{"compound": "PbZrS", "space_group": "P4/nmm", "system": "(001) biaxial strain, ε = -4.5%", "method": "r²SCAN+rVV10", "remark": "doubtful: it includes the strain energy of another functional's geometry", "strain energy Es [meV atom⁻¹]": 89.68}
{"compound": "HfO2", "space_group": "P42/nmc", "system": "-0.8% uniaxial strain along [100]", "method": "DFT (PBEsol)", "strain energy Es [meV atom⁻¹]": 0.524, "σ_uniaxial (tensile > 0) [GPa]": -1.921}
{"compound": "ordered Sn0.125Si0.875", "space_group": "P-43m", "method": "SevenNet-l3i5 (machine-learned potential)", "B0 [GPa]": 76}
{"compound": "VTa3O10", "space_group": "Pmm2", "method": "PBE+U", "me* [m₀]": 1.04}